Simulation summary

compound; space group; theory; cell length a [Å]; b lattice parameter [Å]; c-axis length [Å]
CoNiSi4; P-1; PBEsol; 3.769; 6.531; 6.535